Simulation summary

RbAu3Se2 (P-3m1, #164) by PBE → calculated bandgap 1.76 eV